Calculated properties

non-crystalline In-Ga oxide of metal composition In:Ga = 3:1, In atom (bonded to 6 O at 2.06 to 2.55 Å), undefected host, quenched structure no. 3; HSE06 on r2SCAN geometries (remark: such values missed their lab check, which had only other elements; a learned potential made the glass); C_Q(¹¹⁵In): -344 MHz
amorphous In-Ga-Zn-O (In:Ga:Zn = 5:1:3), In atom (bonded to 5 O at 2.06 to 2.31 Å), undefected host, quenched structure no. 3; r2SCAN with semicore states (remark: such values missed their lab check, which had only other elements; a learned potential made the glass); C_Q(¹¹⁵In): 356 MHz
amorphous In-Ga-Zn-O (In:Ga:Zn = 2:1:1), In atom (bonded to 5 O at 2.06 to 2.25 Å), undefected host, quenched structure no. 2; HSE06 on r2SCAN geometries (remark: such values missed their lab check, which had only other elements; a learned potential made the glass; the sign means little, as η is near 1); C_Q(¹¹⁵In): -307 MHz
amorphous In-Ga-Zn oxide (In:Ga:Zn = 1:3:2), In atom (bonded to 5 O at 2.06 to 2.55 Å), defect-free, quenched sample 3; HSE06 on r2SCAN geometries (remark: such values missed their lab check, which had only other elements; a learned potential made the glass; the sign means little, as η is near 1); C_Q(¹¹⁵In): 258 MHz
non-crystalline In-Zn oxide of metal composition In:Zn = 1:1, In atom (bonded to 4 O; to 5 O without the defect; 2.38 Å from the defect) at an O vacancy (charge 0; the missing O was bonded to 3 In and 1 Zn; nearest metals In at 2.0 Å, In at 2.4 Å, Zn at 2.6 Å, In at 2.8 Å and Zn at 3.4 Å); LAK on r2SCAN geometries (remark: such values missed their lab check, which had only other elements; a learned potential made the glass); C_Q(¹¹⁵In): 149 MHz
amorphous In-Ga-Zn-O (In:Ga:Zn = 3:2:1), In atom (with a share of the trapped electrons; neighbours O at 2.10, 2.13, 2.35 and 2.41 Å; nearest metal In at 2.89 Å; 2.85 Å from the defect) at interstitial H (charge -1; as a hydroxyl; nearest metals Zn at 2.3 Å, In at 2.5 Å, Ga at 2.6 Å, In at 2.8 Å and In at 3.4 Å); r²SCAN (remark: such values missed their lab check, which had only other elements; a learned potential made the glass; it may ionize in a larger cell; metals trap two of the electrons, and in HSE06 such forms are almost never as stable as charge +1); C_Q(¹¹⁵In): -303 MHz; quadrupole asymmetry parameter η: 0.64
InGaZnO₄ with an amorphous structure, In atom (neighbours O at 1.99, 2.12 and 2.20 Å; H at 1.81 Å; nearest metal Ga at 3.17 Å; 1.81 Å from the defect) at an O vacancy holding one H (charge +1; as H on metal; the missing O was bonded to 3 In and 1 Zn; nearest metals In at 2.1 Å, In at 2.3 Å, In at 2.4 Å, Zn at 2.4 Å and Zn at 3.0 Å); LAK on r2SCAN geometries (remark: such values missed their lab check, which had only other elements; a learned potential made the glass); C_Q(¹¹⁵In): -363 MHz; quadrupole asymmetry parameter η: 0.42
amorphous In-Ga oxide (In:Ga = 1:1), In atom (bonded to 5 O; to 6 O without the defect; 3.92 Å from the defect) at an O vacancy (charge +2; the missing O was bonded to 1 In and 2 Ga; nearest metals In at 2.1 Å, Ga at 2.2 Å, Ga at 2.3 Å, Ga at 2.7 Å and Ga at 3.2 Å); LAK on r2SCAN geometries (remark: such values missed their lab check, which had only other elements; a learned potential made the glass; includes a lasting rearrangement of the glass); C_Q(¹¹⁵In): -208 MHz